| compound | space group | case | theory | remark | mean electron effective mass [m_e] |
|---|---|---|---|---|---|
| Ba2 O12 Pd2 Se1 Te1 | C2 | - | DFT-r2SCAN | - | 1.62 |
| Cs1 Ga1 Te2 | Ama2 | [100]–[001] shear strain: +0.75% | DFT-HSE06 | - | 0.74 |
| beta-TeO₂ | Pbca | (001)-plane biaxial strain: -4.5%, cell clamped out of plane | rev-vdW-DF2 | - | 0.42 |
| MgAlInPbO6 | R3 | - | DFT-r2SCAN | - | 0.27 |
| Li1 O2 Ta1 | P6₃/mmc | - | DFT-HSE06 | - | 1.70 |
| Ge1 S6 Sn2 | R-3 | - | r2SCAN+rVV10 | - | 0.42 |
| ordered Ba₀.₅Sr₀.₅PbSe₂ | P2/m | - | GLLB-SC | - | 0.28 |
| C₂₈H₃₀O₂S₂ | P-1 | pressure: 3 GPa | DFT (LDA) | - | 1.07 |
| Ba2AlAgO4 | P4/mmm | - | LMBJ | - | 0.65 |
| C₂₂H₁₄N₂ | P2₁/c | pressure: 4 GPa | TASK | doubtful | 1.26 |
| ordered AlP₀.₅As₀.₅ | Pmn2₁ | +1.2% axial strain in the [010] direction | mBJ | - | 0.35 |
| C₇H₅IO₂ | P2₁ | - | r2SCAN+D3(BJ) | - | 4.13 |
| Br6 Ni1 Sr1 | R-3 | - | DFT-r2SCAN | - | 1.66 |
| wurtzite AlP | P6₃mc | -1.5% equibiaxial strain in (0001) | DFT (LDA) | doubtful | 0.33 |
| half-Heusler TiPtGe | - | [001]–[110] shear strain: +2.4% | DFT (LDA) | doubtful | 0.53 |
| As4 B5 P1 | R3m | - | DFT-r2SCAN | - | 0.30 |